Simulation summary

Calculations on wolframite-type FeNbO4 (+2% biaxial strain in the (001) plane) with r2SCAN meta-GGA (remark: doubtful) yield a hole mass (harmonic mean over directions) of 1.101 m_e.